First-principles data

formula & case & functional & remark & co-desorption energy of the two gaseous products [eV] \\
\hline
amorphous HfO$_2$ surface with an OH density of 6.7 nm⁻² & etch step *Hf + *OH + HF(g) + H2O(g) → *Hf-F + H2O(g) + H2O(g) (HF turning OH into H2O, with H2O as the proton's relay), 1.19 nm² cell & RPBE//r²SCAN+rVV10 & not checked against measurements; a better way to the gas may need less; one patch of a glass that a learned potential made & 0.07 \\